1. N substituting for O, with H added, near the a-SiO2/a-InGaZnO4 interface, depth in a-InGaZnO4 = 6.3 Å, relative to interface 2: HISS (remark: one site in one model; includes a wider rearrangement of the stack; an unsure charge correction; its depth differs with its charge; the passivant doesn't stay bonded at the defect; not checked against measurements) energy released on binding a free H atom, with the defect in charge state +5 both before and after 3.77 eV, energy released on binding a free H atom, with the defect in charge state +4 both before and after 3.43 eV, binding energy of H relative to a free H atom (positive if bound), Fermi level at the VBM of amorphous InGaZnO4 6.23 eV, Eb(H) at EF = midgap of a-InGaZnO4 (vs. free H atom, Eb > 0 means bound) 4.45 eV
2. C on Si's site with added H near the interface of SiO2 on the polar faces of 4H-SiC, 6.4 Å into the 4H-SiC from interface 2, the C face, (000-1), of 4H-SiC against SiO2: HSE (remark: one site in one model; not checked against measurements) binding energy relative to an isolated H atom with the Fermi level at the conduction band minimum of 4H-SiC (positive = bound) 2.06 eV
3. N_2O≡Si• dangling bond with added H, near the Si2N2O/Si(001) interface, depth in a-Si2N2O = 3.4 Å, relative to interface 2: r²SCAN (remark: one site in one model; a lower structure may be missing; a form with H as a separate proton is probably lower; not checked against measurements) energy released on binding a free H atom, with the defect in charge state 0 both before and after 3.69 eV, binding energy Eb with respect to a free H atom (EF at the Si VBM, Eb > 0 if bound) 2.34 eV
4. an O vacancy with added H near the interface of amorphous HfO2 on amorphous SiO2, 5.5 Å into the amorphous HfO2 from interface 1: HISS (remark: one site in one model; not checked against measurements) energy released on binding a free H atom, with the defect in charge state +1 both before and after 3.77 eV, dissociation energy for release of a free H atom, EF = E_CBM of a-HfO2 2.38 eV
5. Sn substituting for Zn, with H added, near the a-Al2O3/a-InGaZn4O7 interface, depth in a-InGaZn4O7 = 2.3 Å, relative to interface 1: HISS (remark: one site in one model; its depth differs with its charge; not checked against measurements) binding energy of H relative to a free H atom (positive if bound), Fermi level at the VBM of amorphous InGaZn4O7 5.15 eV, Eb(H) at EF = midgap of a-InGaZn4O7 (vs. free H atom, Eb > 0 means bound) 3.46 eV
6. Ge on Ga's site with added H near the interface of Si3N4 on the polar faces of GaN, 3.2 Å from the Si3N4/Ga-face GaN(0001) interface (interface 1), on the GaN side: r²SCAN (remark: one site in one model; not checked against measurements) energy released on binding a free H atom, with the defect in charge state 0 both before and after 1.71 eV, H binding energy Eb (free-atom reference, positive if bound, EF at the GaN CBM) 1.15 eV
7. W on Ga's site with added H near the interface of amorphous Al2O3 on β-Ga2O3(-201), β-Ga2O3, d = 0.3 Å from interface 1: HISS (remark: one site in one model; not checked against measurements) energy released on binding a free H atom, with the defect in charge state +1 both before and after 1.98 eV, energy released on binding a free H atom, with the defect in charge state 0 both before and after 3.21 eV, binding energy (positive if bound) relative to a free H atom (Fermi level at the CBM of β-Ga2O3) 2.98 eV
8. missing As atom with added H near the Al2O3-on-Ga-terminated-GaAs(001) interface, 1.7 Å inside GaAs from interface 1, the cation-terminated top GaAs (001) surface capped by Al2O3: HISS (remark: one site in one model; includes a wider rearrangement of the stack; the passivant doesn't stay bonded at the defect; its depth differs with its charge; not checked against measurements) energy released on binding a free H atom, with the defect in charge state +3 both before and after 1.44 eV, energy released on binding a free H atom, with the defect in charge state +2 both before and after 3.28 eV, energy released on binding a free H atom, with the defect in charge state +1 both before and after 2.34 eV, energy released on binding a free H atom, with the defect in charge state 0 both before and after 3.13 eV, Eb vs. free H atom (EF = EV of GaAs, positive when bound) 2.77 eV, Eb vs. free H atom (EF = Ev + Eg/2 in GaAs, > 0 if bound) 2.80 eV